TlAc2PuO8 [P2/m] by HSE06 -> theoretical smallest direct band-gap energy E_g,dir 2.87 eV
Ba2BiCuO6 [#139] by HSE06 -> theoretical smallest direct band-gap energy E_g,dir 1.52 eV, theoretical band-gap energy (incl. SOC) 0.88 eV, theoretical smallest same-k valence-to-conduction gap with SOC 1.54 eV
BaCdPH [#166] by HSE06 -> theoretical smallest direct band-gap energy E_g,dir 1.93 eV, theoretical band-gap energy (incl. SOC) 1.38 eV
K2UGeTe4 [#10] by HSE06 -> theoretical smallest direct band-gap energy E_g,dir 1.55 eV
ZrSnO4 [I-4m2] by HSE06 -> theoretical smallest direct band-gap energy E_g,dir 5.28 eV, theoretical band-gap energy (incl. SOC) 4.95 eV, theoretical smallest same-k valence-to-conduction gap with SOC 5.28 eV
ordered Mg0.5Hg0.5Te [#122] by HSE06 -> theoretical smallest direct band-gap energy E_g,dir 1.63 eV, theoretical band-gap energy (incl. SOC) 1.35 eV, theoretical smallest same-k valence-to-conduction gap with SOC 1.35 eV
Zn3BeO4 [#31] by HSE06 -> theoretical smallest direct band-gap energy E_g,dir 3.49 eV, theoretical band-gap energy (incl. SOC) 3.49 eV
MnSnGeCl6 [#163] by HSE06 -> theoretical smallest direct band-gap energy E_g,dir 3.29 eV, theoretical band-gap energy (incl. SOC) 3.12 eV